At the hybrid DFT (HSE06) level, Mg₃S₅Se₂Zn₄ in R3m shows a calculated direct band gap of 3.004 eV.
According to hybrid DFT (HSE06), ordered Ba₀.₅Ca₀.₅S in R3̄m (+0.8% biaxial strain parallel to (0001)) has a calculated direct band gap of 3.559 eV, a strain energy per atom of 0.983 meV per atom and a half-trace of the in-plane stress tensor (compression negative) of 0.703 GPa.
At the mTASK level, aluminium monoselenide (AlSe) in R3̄m shows a calculated direct band gap of 3.784 eV.
According to HISS+SOC, MgZrPbO5 in P-1 has a calculated direct band gap of 3.984 eV.
At the rMGGAC level, Na₄Sb₂Zn in R3̄m shows a calculated direct band gap of 1.870 eV.
At the evGW@r²SCAN level, CdO₂S₂Zn₃ in C2 (+3% biaxial strain parallel to (001)) shows a calculated direct band gap of 2.428 eV.
At the hybrid DFT (HSE06) level, chalcopyrite cadmium tin diarsenide in I4̄2d (-0.5% biaxial strain parallel to (100)) shows a calculated direct band gap of 0.290 eV, a strain energy per atom of 0.375 meV per atom and a half-trace of the in-plane stress tensor (compression negative) of -0.380 GPa. When unstrained CdSnAs2 (chalcopyrite, I-42d) is measured, the band gap is 0.26 eV (298 K).
According to mBEEF, Ruddlesden-Popper dibarium stannate has a calculated direct band gap of 3.684 eV.
At the DFT (PBEsol) level, Mg₆O₈Ti in Fm3̄m (uniaxial strain ε = +1.5% along [001]) shows a calculated direct band gap of 3.663 eV.
According to HSE12, Ge3Si in R3m (-1% biaxial strain in the (0001) plane) has a calculated direct band gap of 1.565 eV, a strain energy per atom of 3.082 meV per atom and a half-trace of the in-plane stress tensor (compression negative) of -2.166 GPa.
At the HISS level, BaCaO2 in P63/mmc shows a calculated direct band gap of 5.257 eV, a harmonic average of the effective mass of holes over crystal directions of 0.847 m_0, a Voigt–Reuss–Hill shear modulus of 51.68 GPa, an E_Hill of 131.4 GPa, an elastic modulus C11 of 162.4 GPa and an elastic modulus C12 of 68.88 GPa.
At the DFT-LDA level, carborundum (SiC) in P6̄m2 (uniaxial strain ε = +0.5% along [112̄0]) shows a calculated direct band gap of 1.788 eV. Experimentally, unstrained SiC (3C, F-43m) has a smallest direct gap of 5.8 eV (X5v-X1c critical point transition, assigned with band calculation, reflectivity).